First-principles data

alpha-magnesium pyrovanadate
functional: DFT-r2SCAN
high-frequency dielectric constant ε_∞: 3.57
ionic dielectric constant ε_ion: 4.70
real part of the refractive index: 1.89
birefringence magnitude: 0.114
reflectance in the transparent region below the gap: 0.095
α_e: 14.2 Å³ per formula unit

K2PbBe2F8 (space group R-3m)
functional: DFT-r2SCAN
remark: has imaginary modes
high-frequency dielectric constant ε_∞: 2.30
real part of the refractive index: 1.52
birefringence magnitude: 0.005
reflectance in the transparent region below the gap: 0.042
α_e: 12.4 Å³ per formula unit
highest polar LO phonon frequency: 890 1/cm

Ca2HfTiO6 (space group P21/c)
functional: DFT-HSE06
high-frequency dielectric constant ε_∞: 4.38
real part of the refractive index: 2.09
birefringence magnitude: 0.011
reflectance in the transparent region below the gap: 0.125
α_e: 15.1 Å³ per formula unit

TiWO4 (space group P2/m)
functional: DFT-HSE06
high-frequency dielectric constant ε_∞: 10.3
real part of the refractive index: 3.21
birefringence magnitude: 0.322
reflectance in the transparent region below the gap: 0.276
α_e: 12.0 Å³ per formula unit

CuMgCoF6 (space group C2/c)
functional: r²SCAN+U and HSE06
high-frequency dielectric constant ε_∞: 2.31
ionic dielectric constant ε_ion: 3.60
real part of the refractive index: 1.52
birefringence magnitude: 0.029
reflectance in the transparent region below the gap: 0.043
α_e: 7.27 Å³ per formula unit

SrIrF6 (space group Fm-3m)
functional: DFT-HSE06
high-frequency dielectric constant ε_∞: 1.98
real part of the refractive index: 1.41
birefringence magnitude: 0.000
reflectance in the transparent region below the gap: 0.029
α_e: 9.63 Å³ per formula unit

Sr5Ca3Te8 (space group R-3m)
functional: DFT-HSE06
high-frequency dielectric constant ε_∞: 5.46
real part of the refractive index: 2.34
birefringence magnitude: 0.002
reflectance in the transparent region below the gap: 0.160
α_e: 80.2 Å³ per formula unit

Cu3(SeO3)2Cl2 (space group C2/m)
functional: DFT-HSE06
high-frequency dielectric constant ε_∞: 3.80
real part of the refractive index: 1.95
birefringence magnitude: 0.251
reflectance in the transparent region below the gap: 0.103
α_e: 22.5 Å³ per formula unit

SrMgH4 (space group Cmc21)
functional: DFT-HSE06
high-frequency dielectric constant ε_∞: 3.78
real part of the refractive index: 1.94
birefringence magnitude: 0.022
reflectance in the transparent region below the gap: 0.103
α_e: 8.54 Å³ per formula unit

defect chalcopyrite HgAl2Se4 (space group I-4)
functional: DFT-HSE06
high-frequency dielectric constant ε_∞: 6.12
real part of the refractive index: 2.47
birefringence magnitude: 0.075
reflectance in the transparent region below the gap: 0.180
α_e: 27.5 Å³ per formula unit

ZnS (zinc monosulfide) (space group P3m1)
functional: DFT-r2SCAN
high-frequency dielectric constant ε_∞: 5.41
ionic dielectric constant ε_ion: 3.07
real part of the refractive index: 2.33
birefringence magnitude: 0.009
reflectance in the transparent region below the gap: 0.159
α_e: 5.56 Å³ per formula unit
experimental value: ZnS (ZnS type): electronic permittivity 5.07; ZnS (phase not stated): refractive index 2.35 (at 589 nm, 293 K); ZnS (wurtzite, P63mc): size of the birefringence 0.004 (single crystal, at 1400 nm)

Co2(OH)3Cl (dicobalt chloride trihydroxide) (space group C2/m)
functional: DFT-HSE06
high-frequency dielectric constant ε_∞: 3.03
real part of the refractive index: 1.74
birefringence magnitude: 0.032
reflectance in the transparent region below the gap: 0.073
α_e: 9.46 Å³ per formula unit

BaSr2CaSe4 (space group P2/m)
functional: DFT-HSE06
high-frequency dielectric constant ε_∞: 4.77
real part of the refractive index: 2.18
birefringence magnitude: 0.006
reflectance in the transparent region below the gap: 0.138
α_e: 32.7 Å³ per formula unit

KMg(NH)(NH2) (space group Pnma)
functional: DFT-r2SCAN
high-frequency dielectric constant ε_∞: 2.87
ionic dielectric constant ε_ion: 5.65
real part of the refractive index: 1.70
birefringence magnitude: 0.041
reflectance in the transparent region below the gap: 0.067
α_e: 7.73 Å³ per formula unit

SnP2O6F2 (space group P-3)
functional: DFT-HSE06
high-frequency dielectric constant ε_∞: 2.39
real part of the refractive index: 1.55
birefringence magnitude: 0.080
reflectance in the transparent region below the gap: 0.046
α_e: 10.9 Å³ per formula unit

MgCdTe2 (space group Pm)
functional: r²SCAN and r²SCAN+rVV10
high-frequency dielectric constant ε_∞: 5.92
ionic dielectric constant ε_ion: 2.33
real part of the refractive index: 2.43
birefringence magnitude: 0.146
reflectance in the transparent region below the gap: 0.174
α_e: 20.3 Å³ per formula unit

Rh2O3 (space group R-3c)
functional: DFT-r2SCAN
high-frequency dielectric constant ε_∞: 14.2
ionic dielectric constant ε_ion: 2.03
real part of the refractive index: 3.77
birefringence magnitude: 0.219
reflectance in the transparent region below the gap: 0.337
α_e: 10.3 Å³ per formula unit

CoMnO4 (space group Pmc21)
functional: r²SCAN+U+rVV10 and HSE06
high-frequency dielectric constant ε_∞: 7.40
ionic dielectric constant ε_ion: 5.68
real part of the refractive index: 2.72
birefringence magnitude: 1.315
reflectance in the transparent region below the gap: 0.214
α_e: 9.92 Å³ per formula unit

Cu4ZrSe4 (space group I-42m)
functional: DFT-r2SCAN
high-frequency dielectric constant ε_∞: 8.63
ionic dielectric constant ε_ion: 1.06
real part of the refractive index: 2.94
birefringence magnitude: 0.014
reflectance in the transparent region below the gap: 0.242
α_e: 32.1 Å³ per formula unit

Y2Zr2O7 (yttrium zirconate) (space group C2/m)
functional: DFT-HSE06
high-frequency dielectric constant ε_∞: 3.35
real part of the refractive index: 1.83
birefringence magnitude: 0.058
reflectance in the transparent region below the gap: 0.086
α_e: 18.8 Å³ per formula unit

LiFeMoO4Cl (space group P21/m)
functional: r²SCAN+U and HSE06
high-frequency dielectric constant ε_∞: 3.37
ionic dielectric constant ε_ion: 5.21
real part of the refractive index: 1.84
birefringence magnitude: 0.089
reflectance in the transparent region below the gap: 0.087
α_e: 13.0 Å³ per formula unit

Mn2(BO3)F (space group Pnma)
functional: r²SCAN+U and HSE06
high-frequency dielectric constant ε_∞: 3.03
ionic dielectric constant ε_ion: 7.42
real part of the refractive index: 1.74
birefringence magnitude: 0.057
reflectance in the transparent region below the gap: 0.073
α_e: 7.43 Å³ per formula unit

Ba3Al2HfO8 (space group P-3m1)
functional: DFT-r2SCAN
remark: has imaginary modes
high-frequency dielectric constant ε_∞: 3.63
real part of the refractive index: 1.90
birefringence magnitude: 0.039
reflectance in the transparent region below the gap: 0.097
α_e: 23.6 Å³ per formula unit
highest polar LO phonon frequency: 936 1/cm

Fe(N2H5)2(SO4)2 (ferrous hydrazinium sulfate) (space group P-1)
functional: DFT-HSE06
high-frequency dielectric constant ε_∞: 2.55
real part of the refractive index: 1.60
birefringence magnitude: 0.030
reflectance in the transparent region below the gap: 0.053
α_e: 17.4 Å³ per formula unit

CaFeSnF6 (space group P42nm)
functional: r²SCAN+U and HSE06
remark: has imaginary modes
high-frequency dielectric constant ε_∞: 2.50
real part of the refractive index: 1.58
birefringence magnitude: 0.021
reflectance in the transparent region below the gap: 0.051
α_e: 11.3 Å³ per formula unit
highest polar LO phonon frequency: 512 1/cm

Ca3GeSe4 (space group Pmm2)
functional: DFT-HSE06
high-frequency dielectric constant ε_∞: 7.41
real part of the refractive index: 2.72
birefringence magnitude: 0.360
reflectance in the transparent region below the gap: 0.214
α_e: 32.8 Å³ per formula unit

CuMg2InS4 (space group I-42m)
functional: DFT-r2SCAN
high-frequency dielectric constant ε_∞: 5.42
ionic dielectric constant ε_ion: 2.51
real part of the refractive index: 2.33
birefringence magnitude: 0.108
reflectance in the transparent region below the gap: 0.159
α_e: 25.0 Å³ per formula unit

VP4 (space group C2/c)
functional: r²SCAN and PBEsol+U
high-frequency dielectric constant ε_∞: 18.4
ionic dielectric constant ε_ion: 1.83
real part of the refractive index: 4.29
birefringence magnitude: 0.472
reflectance in the transparent region below the gap: 0.387
α_e: 16.9 Å³ per formula unit

Fe2P2O7 (iron(II) diphosphate) (space group P-1)
functional: DFT-HSE06
high-frequency dielectric constant ε_∞: 2.99
real part of the refractive index: 1.73
birefringence magnitude: 0.030
reflectance in the transparent region below the gap: 0.072
α_e: 11.7 Å³ per formula unit

KVOF4 (space group P21/c)
functional: DFT-r2SCAN
high-frequency dielectric constant ε_∞: 2.35
ionic dielectric constant ε_ion: 4.63
real part of the refractive index: 1.53
birefringence magnitude: 0.029
reflectance in the transparent region below the gap: 0.044
α_e: 7.46 Å³ per formula unit

LaNb7O19 (space group P321)
functional: DFT-r2SCAN
high-frequency dielectric constant ε_∞: 5.85
ionic dielectric constant ε_ion: 66.8
real part of the refractive index: 2.42
birefringence magnitude: 0.035
reflectance in the transparent region below the gap: 0.172
α_e: 50.3 Å³ per formula unit

LiTbSe2 (space group R-3m)
functional: DFT-r2SCAN
high-frequency dielectric constant ε_∞: 6.13
ionic dielectric constant ε_ion: 13.4
real part of the refractive index: 2.47
birefringence magnitude: 0.231
reflectance in the transparent region below the gap: 0.180
α_e: 14.1 Å³ per formula unit